Relaxed structures from a DFT study of Pd substituting for Al at the (211) twin boundary in θ-CuAl2

They can include metastable forms and reference structures, such as a clean host or a free molecule. Learned potentials proposed many of the starting structures, and made any amorphous part.

A slab (Al95Cu48Pd), relaxed in r2SCAN with the first 24 atoms held:
144
Lattice="6.8402 -4.8015 0 1.689 9.603 0 0 0 39.64" pbc="T T F"
Cu 1.571 2.317 17.955
Cu 2.416 7.118 17.955
Al 5.417 0.649 18.338
Al 6.262 5.45 18.338
Al 0.703 0.057 18.611
Al 1.547 4.858 18.611
Al 2.96 -1.743 18.666
Al 3.805 3.059 18.666
Al 6.166 -2.003 18.966
Al 7.01 2.799 18.966
Cu 3.075 0.682 19.226
Cu 3.92 5.484 19.226
Cu 1.445 2.041 20.403
Cu 2.289 6.843 20.403
Al 4.431 -0.789 20.708
Al 5.276 4.013 20.708
Al 5.963 -3.666 20.989
Al 6.808 1.135 20.989
Al 1.511 -0.405 21.178
Al 2.356 4.396 21.178
Al 3.778 1.839 21.382
Al 4.623 6.64 21.382
Cu 6.763 -1.296 21.505
Cu 7.607 3.505 21.505
Cu 6.272 -1.973 6.477
Cu 7.117 2.828 6.477
Al 3.359 1.128 6.883
Al 4.205 5.93 6.885
Al 6.204 0.477 6.981
Al 7.048 5.277 6.983
Al 1.708 3.534 7.051
Al 2.552 8.336 7.052
Al 4.052 -1.523 7.244
Al 4.896 3.277 7.245
Cu 0.912 1.22 7.472
Cu 1.757 6.021 7.471
Cu 2.39 -0.257 8.72
Cu 3.235 4.544 8.719
Al 6.266 -2.081 8.968
Al 7.111 2.72 8.968
Al 4.765 0.569 9.299
Al 5.609 5.37 9.301
Al 2.396 2.203 9.423
Al 3.241 7.005 9.423
Al 0.069 0.075 9.654
Al 0.914 4.877 9.653
Cu 3.916 -1.746 9.846
Cu 4.76 3.055 9.847
Cu 5.396 -3.217 11.071
Cu 6.24 1.583 11.071
Al 2.409 -0.237 11.268
Al 3.253 4.564 11.268
Al 0.892 2.427 11.589
Al 1.737 7.228 11.589
Al 5.387 -0.746 11.685
Al 6.231 4.055 11.684
Al 3.903 1.905 11.992
Al 4.747 6.706 11.992
Cu 0.053 0.096 12.216
Cu 0.898 4.897 12.217
Cu 2.396 3.427 13.382
Cu 3.241 8.229 13.382
Al 5.398 -3.16 13.615
Al 6.243 1.641 13.615
Al 3.895 -0.514 13.93
Al 4.74 4.287 13.93
Al 1.565 1.103 13.999
Al 2.409 5.905 13.999
Al 6.888 -1.026 14.344
Al 7.732 3.775 14.344
Cu 3.902 1.957 14.551
Cu 4.747 6.759 14.552
Cu 5.387 0.51 15.748
Cu 6.231 5.311 15.747
Al 2.401 3.474 15.912
Al 3.245 8.276 15.912
Al 6.879 -3.412 16.192
Al 7.723 1.389 16.192
Al 4.513 -1.814 16.405
Al 5.358 2.987 16.404
Al 3.059 0.782 16.673
Al 3.903 5.583 16.672
Cu 6.894 -0.93 16.895
Cu 7.738 3.871 16.896
Cu 5.305 0.257 22.736
Cu 6.149 5.058 22.739
Al 1.435 2.011 22.949
Al 2.28 6.815 22.948
Al 5.287 -2.23 23.38
Al 2.981 -0.615 23.356
Al 6.129 2.572 23.379
Al 3.824 4.186 23.362
Al 7.616 -0.13 23.693
Al 8.457 4.671 23.689
Cu 3.784 1.713 23.926
Cu 4.624 6.515 23.924
Cu 2.277 3.169 25.096
Cu 3.113 7.973 25.088
Al 5.29 0.181 25.291
Al 6.122 4.978 25.286
Al 6.775 -2.472 25.607
Al 7.616 2.323 25.606
Al 2.286 0.703 25.74
Al 3.124 5.509 25.744
Al 3.778 -1.937 26.026
Al 4.633 2.85 26.038
Cu 7.627 -0.143 26.239
Cu 8.466 4.652 26.243
Cu 5.268 -3.477 27.392
Cu 6.137 1.329 27.427
Al 2.284 3.136 27.666
Al 3.117 7.929 27.658
Al 3.779 0.458 27.933
Al 6.073 -1.141 27.981
Al 6.944 3.659 28.021
Al 4.618 5.267 27.972
Al 0.783 0.989 28.357
Al 1.637 5.774 28.4
Cu 3.764 -1.993 28.573
Cu 4.63 2.807 28.587
Cu 2.272 -0.551 29.849
Cu 3.149 4.274 29.86
Al 5.313 -3.455 29.953
Al 6.172 1.329 30.018
Al 0.692 3.468 30.142
Al 3.145 1.745 30.233
Al 1.582 8.257 30.188
Al 4.039 6.57 30.33
Al 4.625 -0.832 30.674
Al 5.557 3.994 30.669
Cu 0.728 1.005 30.862
Cu 1.662 5.791 31.002
Cu 6.143 -2.299 32.167
Cu 7.018 2.493 32.185
Pd 2.073 2.887 32.181
Al 2.405 0.233 32.514
Al 6.921 -0.011 32.626
Al 7.846 4.824 32.612
Al 3.437 4.865 32.578
Al 4.611 1.846 32.705
Al 5.539 6.558 32.697
Al 2.741 7.483 32.651
Cu 4.585 -0.648 33.128
Cu 5.592 4.114 33.211

A slab (Al95Cu48Pd), relaxed in r2SCAN with the first 24 atoms held:
144
Lattice="6.8402 -4.8015 0 1.689 9.603 0 0 0 39.64" pbc="T T F"
Cu 1.571 2.317 17.955
Cu 2.416 7.118 17.955
Al 5.417 0.649 18.338
Al 6.262 5.45 18.338
Al 0.703 0.057 18.611
Al 1.547 4.858 18.611
Al 2.96 -1.743 18.666
Al 3.805 3.059 18.666
Al 6.166 -2.003 18.966
Al 7.01 2.799 18.966
Cu 3.075 0.682 19.226
Cu 3.92 5.484 19.226
Cu 1.445 2.041 20.403
Cu 2.289 6.843 20.403
Al 4.431 -0.789 20.708
Al 5.276 4.013 20.708
Al 5.963 -3.666 20.989
Al 6.808 1.135 20.989
Al 1.511 -0.405 21.178
Al 2.356 4.396 21.178
Al 3.778 1.839 21.382
Al 4.623 6.64 21.382
Cu 6.763 -1.296 21.505
Cu 7.607 3.505 21.505
Cu 6.273 -1.974 6.478
Cu 7.117 2.828 6.478
Al 3.36 1.128 6.885
Al 4.205 5.929 6.884
Al 6.204 0.476 6.982
Al 7.049 5.277 6.983
Al 1.707 3.534 7.053
Al 2.552 8.336 7.053
Al 4.052 -1.524 7.245
Al 4.897 3.278 7.245
Cu 0.912 1.219 7.473
Cu 1.757 6.021 7.472
Cu 2.39 -0.258 8.721
Cu 3.235 4.544 8.72
Al 6.267 -2.082 8.969
Al 7.111 2.72 8.968
Al 4.766 0.568 9.301
Al 5.609 5.37 9.3
Al 2.396 2.203 9.425
Al 3.241 7.004 9.424
Al 0.069 0.074 9.654
Al 0.914 4.877 9.654
Cu 3.916 -1.747 9.847
Cu 4.76 3.055 9.847
Cu 5.396 -3.218 11.071
Cu 6.24 1.583 11.071
Al 2.409 -0.238 11.269
Al 3.253 4.565 11.268
Al 0.892 2.426 11.59
Al 1.737 7.228 11.59
Al 5.387 -0.746 11.686
Al 6.232 4.055 11.685
Al 3.903 1.905 11.992
Al 4.747 6.706 11.992
Cu 0.053 0.096 12.217
Cu 0.898 4.897 12.217
Cu 2.396 3.427 13.383
Cu 3.241 8.228 13.382
Al 5.398 -3.161 13.615
Al 6.243 1.64 13.615
Al 3.895 -0.515 13.931
Al 4.74 4.287 13.931
Al 1.565 1.103 13.999
Al 2.409 5.905 13.999
Al 6.887 -1.027 14.345
Al 7.732 3.774 14.344
Cu 3.903 1.956 14.552
Cu 4.747 6.758 14.552
Cu 5.387 0.509 15.748
Cu 6.231 5.311 15.748
Al 2.401 3.474 15.912
Al 3.245 8.276 15.912
Al 6.878 -3.412 16.192
Al 7.723 1.389 16.193
Al 4.513 -1.814 16.405
Al 5.358 2.987 16.405
Al 3.059 0.781 16.673
Al 3.904 5.583 16.673
Cu 6.894 -0.93 16.895
Cu 7.739 3.871 16.894
Cu 5.305 0.255 22.738
Cu 6.149 5.058 22.737
Al 1.435 2.011 22.946
Al 2.281 6.813 22.946
Al 5.287 -2.231 23.382
Al 2.981 -0.616 23.356
Al 6.13 2.572 23.381
Al 3.824 4.19 23.362
Al 7.613 -0.127 23.69
Al 8.459 4.669 23.692
Cu 3.783 1.712 23.926
Cu 4.628 6.516 23.925
Cu 2.271 3.171 25.086
Cu 3.118 7.972 25.089
Al 5.275 0.172 25.293
Al 6.13 4.98 25.291
Al 6.77 -2.483 25.605
Al 7.621 2.326 25.613
Al 2.279 0.704 25.731
Al 3.129 5.507 25.743
Al 3.779 -1.959 26.046
Al 4.632 2.858 26.028
Cu 7.617 -0.148 26.237
Cu 8.467 4.654 26.244
Cu 5.278 -3.496 27.426
Cu 6.123 1.325 27.418
Al 2.279 3.127 27.645
Al 3.129 7.942 27.659
Al 3.775 0.447 27.937
Al 6.064 -1.156 27.977
Al 6.956 3.655 28.045
Al 4.609 5.266 27.977
Al 0.792 0.981 28.389
Al 1.64 5.8 28.35
Cu 3.773 -2.031 28.606
Cu 4.629 2.822 28.57
Cu 2.296 -0.543 29.833
Cu 3.09 4.24 29.814
Al 5.361 -3.505 30.02
Al 6.124 1.344 29.991
Al 0.695 3.472 30.119
Al 1.61 8.292 30.215
Al 3.218 1.729 30.263
Al 3.965 6.582 30.343
Al 4.664 -0.874 30.679
Al 5.442 3.993 30.762
Cu 1.569 5.801 30.861
Cu 0.875 1.08 30.971
Cu 7.005 2.514 32.134
Cu 6.267 -2.273 32.23
Al 2.455 -0.152 32.444
Al 2.136 2.954 32.407
Pd 3.569 5.083 32.368
Al 6.97 0.077 32.633
Al 7.899 4.807 32.632
Al 4.66 1.762 32.652
Al 5.601 6.554 32.818
Al 2.547 7.258 32.802
Cu 4.686 -0.678 33.149
Cu 5.655 4.074 33.308

A slab (Al95Cu48Pd), relaxed in r2SCAN with the first 24 atoms held:
144
Lattice="6.8402 -4.8015 0 1.689 9.603 0 0 0 39.64" pbc="T T F"
Cu 1.571 2.317 17.955
Cu 2.416 7.118 17.955
Al 5.417 0.649 18.338
Al 6.262 5.45 18.338
Al 0.703 0.057 18.611
Al 1.547 4.858 18.611
Al 2.96 -1.743 18.666
Al 3.805 3.059 18.666
Al 6.166 -2.003 18.966
Al 7.01 2.799 18.966
Cu 3.075 0.682 19.226
Cu 3.92 5.484 19.226
Cu 1.445 2.041 20.403
Cu 2.289 6.843 20.403
Al 4.431 -0.789 20.708
Al 5.276 4.013 20.708
Al 5.963 -3.666 20.989
Al 6.808 1.135 20.989
Al 1.511 -0.405 21.178
Al 2.356 4.396 21.178
Al 3.778 1.839 21.382
Al 4.623 6.64 21.382
Cu 6.763 -1.296 21.505
Cu 7.607 3.505 21.505
Cu 6.273 -1.974 6.479
Cu 7.116 2.827 6.479
Al 3.359 1.127 6.884
Al 4.204 5.929 6.885
Al 6.204 0.475 6.983
Al 7.048 5.277 6.984
Al 1.708 3.534 7.053
Al 2.551 8.335 7.054
Al 4.052 -1.524 7.245
Al 4.896 3.277 7.246
Cu 0.912 1.219 7.473
Cu 1.756 6.02 7.473
Cu 2.39 -0.259 8.72
Cu 3.234 4.543 8.721
Al 6.267 -2.082 8.969
Al 7.111 2.719 8.969
Al 4.765 0.568 9.301
Al 5.609 5.37 9.301
Al 2.396 2.202 9.424
Al 3.241 7.004 9.424
Al 0.069 0.074 9.654
Al 0.913 4.876 9.655
Cu 3.916 -1.747 9.847
Cu 4.76 3.055 9.848
Cu 5.396 -3.219 11.072
Cu 6.24 1.583 11.072
Al 2.409 -0.237 11.269
Al 3.253 4.564 11.27
Al 0.892 2.425 11.59
Al 1.736 7.227 11.59
Al 5.387 -0.747 11.686
Al 6.231 4.055 11.686
Al 3.902 1.904 11.993
Al 4.747 6.706 11.992
Cu 0.053 0.095 12.217
Cu 0.897 4.897 12.217
Cu 2.396 3.426 13.383
Cu 3.241 8.227 13.382
Al 5.398 -3.162 13.615
Al 6.243 1.641 13.616
Al 3.895 -0.514 13.931
Al 4.739 4.287 13.931
Al 1.565 1.103 14
Al 2.409 5.904 13.999
Al 6.888 -1.027 14.345
Al 7.733 3.775 14.345
Cu 3.903 1.956 14.553
Cu 4.747 6.758 14.553
Cu 5.387 0.509 15.748
Cu 6.231 5.311 15.747
Al 2.401 3.474 15.912
Al 3.245 8.276 15.912
Al 6.879 -3.413 16.193
Al 7.723 1.389 16.193
Al 4.513 -1.814 16.405
Al 5.357 2.987 16.406
Al 3.059 0.782 16.673
Al 3.904 5.583 16.673
Cu 6.893 -0.93 16.895
Cu 7.738 3.871 16.896
Cu 5.306 0.254 22.739
Cu 6.15 5.059 22.737
Al 1.439 2.01 22.947
Al 2.282 6.815 22.948
Al 5.292 -2.231 23.388
Al 2.979 -0.612 23.362
Al 6.126 2.572 23.377
Al 3.824 4.185 23.357
Al 7.617 -0.135 23.689
Al 8.459 4.668 23.688
Cu 3.782 1.711 23.927
Cu 4.627 6.514 23.923
Cu 2.275 3.168 25.09
Cu 3.122 7.976 25.088
Al 5.282 0.179 25.296
Al 6.124 4.975 25.287
Al 6.79 -2.48 25.614
Al 7.623 2.323 25.602
Al 3.13 5.507 25.739
Al 2.304 0.707 25.778
Al 3.786 -1.937 26.027
Al 4.626 2.849 26.034
Cu 7.632 -0.142 26.235
Cu 8.464 4.65 26.235
Cu 5.278 -3.482 27.404
Cu 6.131 1.326 27.409
Al 3.12 7.929 27.65
Al 2.298 3.131 27.673
Al 6.062 -1.137 27.959
Al 6.953 3.657 28.02
Al 4.615 5.274 27.974
Al 3.751 0.535 28.056
Al 0.794 0.983 28.358
Al 1.641 5.772 28.383
Cu 4.651 2.867 28.549
Cu 3.768 -2.001 28.558
Cu 2.242 -0.58 29.809
Cu 3.118 4.228 29.893
Al 5.308 -3.508 29.971
Al 6.167 1.346 29.982
Al 0.716 3.488 30.124
Al 1.588 8.273 30.192
Al 4.004 6.571 30.315
Al 4.654 -0.866 30.635
Pd 3.598 1.544 30.564
Al 5.46 3.935 30.725
Cu 0.819 1.034 30.883
Cu 1.635 5.826 30.941
Cu 6.196 -2.264 32.115
Cu 7.051 2.53 32.225
Al 2.547 -0.047 32.431
Al 1.894 2.605 32.489
Al 3.383 4.784 32.529
Al 7.022 0.023 32.648
Al 7.858 4.862 32.593
Al 5.509 6.626 32.624
Al 2.694 7.396 32.667
Al 4.689 1.844 32.87
Cu 4.735 -0.638 33.176
Cu 5.592 4.178 33.219

A slab (Al95Cu48Pd), relaxed in r2SCAN with the first 24 atoms held:
144
Lattice="6.8402 -4.8015 0 1.689 9.603 0 0 0 39.64" pbc="T T F"
Cu 1.571 2.317 17.955
Cu 2.416 7.118 17.955
Al 5.417 0.649 18.338
Al 6.262 5.45 18.338
Al 0.703 0.057 18.611
Al 1.547 4.858 18.611
Al 2.96 -1.743 18.666
Al 3.805 3.059 18.666
Al 6.166 -2.003 18.966
Al 7.01 2.799 18.966
Cu 3.075 0.682 19.226
Cu 3.92 5.484 19.226
Cu 1.445 2.041 20.403
Cu 2.289 6.843 20.403
Al 4.431 -0.789 20.708
Al 5.276 4.013 20.708
Al 5.963 -3.666 20.989
Al 6.808 1.135 20.989
Al 1.511 -0.405 21.178
Al 2.356 4.396 21.178
Al 3.778 1.839 21.382
Al 4.623 6.64 21.382
Cu 6.763 -1.296 21.505
Cu 7.607 3.505 21.505
Cu 6.273 -1.974 6.478
Cu 7.118 2.827 6.478
Al 3.361 1.128 6.886
Al 4.205 5.93 6.885
Al 6.205 0.476 6.982
Al 7.049 5.277 6.982
Al 1.707 3.534 7.053
Al 2.552 8.336 7.054
Al 4.053 -1.523 7.245
Al 4.898 3.278 7.245
Cu 0.913 1.22 7.473
Cu 1.757 6.021 7.472
Cu 2.391 -0.258 8.721
Cu 3.235 4.543 8.72
Al 6.267 -2.082 8.969
Al 7.112 2.72 8.968
Al 4.766 0.568 9.301
Al 5.61 5.37 9.301
Al 2.397 2.203 9.425
Al 3.242 7.003 9.425
Al 0.069 0.075 9.655
Al 0.914 4.877 9.654
Cu 3.917 -1.747 9.847
Cu 4.761 3.055 9.847
Cu 5.396 -3.218 11.072
Cu 6.241 1.583 11.072
Al 2.41 -0.237 11.269
Al 3.253 4.564 11.268
Al 0.892 2.426 11.59
Al 1.737 7.228 11.59
Al 5.388 -0.746 11.686
Al 6.232 4.055 11.685
Al 3.903 1.905 11.992
Al 4.747 6.706 11.992
Cu 0.054 0.096 12.217
Cu 0.898 4.897 12.217
Cu 2.397 3.427 13.382
Cu 3.242 8.228 13.382
Al 5.399 -3.16 13.616
Al 6.243 1.641 13.615
Al 3.896 -0.514 13.931
Al 4.74 4.287 13.931
Al 1.566 1.103 13.998
Al 2.41 5.905 13.999
Al 6.889 -1.026 14.345
Al 7.733 3.775 14.344
Cu 3.903 1.957 14.551
Cu 4.748 6.758 14.552
Cu 5.387 0.51 15.749
Cu 6.232 5.311 15.748
Al 2.402 3.475 15.912
Al 3.246 8.276 15.912
Al 6.88 -3.412 16.191
Al 7.723 1.39 16.192
Al 4.513 -1.814 16.406
Al 5.357 2.987 16.405
Al 3.059 0.782 16.672
Al 3.905 5.582 16.674
Cu 6.894 -0.93 16.895
Cu 7.739 3.871 16.895
Cu 5.306 0.252 22.738
Cu 6.152 5.054 22.741
Al 1.436 2.009 22.947
Al 2.28 6.814 22.945
Al 5.29 -2.234 23.386
Al 2.983 -0.622 23.353
Al 6.134 2.567 23.384
Al 3.826 4.182 23.35
Al 7.616 -0.132 23.688
Al 8.465 4.671 23.693
Cu 3.787 1.707 23.924
Cu 4.628 6.506 23.922
Cu 2.28 3.171 25.073
Cu 3.12 7.965 25.082
Al 5.284 0.163 25.293
Al 6.131 4.97 25.291
Al 6.78 -2.49 25.608
Al 7.621 2.317 25.616
Al 2.283 0.7 25.73
Al 3.135 5.503 25.747
Al 3.787 -1.962 26.025
Al 4.641 2.841 26.027
Cu 7.626 -0.162 26.237
Cu 8.467 4.632 26.247
Cu 5.285 -3.505 27.414
Cu 6.145 1.31 27.421
Al 2.302 3.124 27.631
Al 3.131 7.909 27.647
Al 3.795 0.453 27.945
Al 6.12 -1.169 28.027
Al 4.647 5.25 27.968
Al 7.006 3.627 28.109
Al 0.808 0.975 28.332
Al 1.651 5.772 28.367
Cu 3.791 -2.021 28.563
Cu 4.636 2.782 28.557
Cu 2.307 -0.55 29.763
Cu 3.168 4.26 29.783
Al 5.31 -3.534 29.993
Al 6.157 1.263 29.988
Al 0.792 3.432 30.191
Al 3.186 1.77 30.324
Al 4.005 6.578 30.362
Al 1.62 8.276 30.402
Al 4.657 -0.892 30.661
Al 5.511 3.9 30.671
Cu 0.84 1.042 30.801
Cu 1.648 5.725 30.91
Cu 6.131 -2.404 32.142
Cu 6.969 2.344 32.179
Al 2.396 -0.369 32.367
Al 3.343 4.438 32.415
Al 6.963 -0.102 32.598
Al 4.604 1.68 32.652
Al 5.46 6.48 32.695
Al 1.708 2.282 32.757
Pd 8.374 4.535 32.754
Al 2.555 7.04 32.852
Cu 4.65 -0.77 33.141
Cu 5.676 4.085 33.106
